Simulation summary

We ran DFT (r2SCAN) on a monoclinic Co3Sn4(5 1 0) slab (space group C2/m) and found that its surface energy is 1.08 J m-2.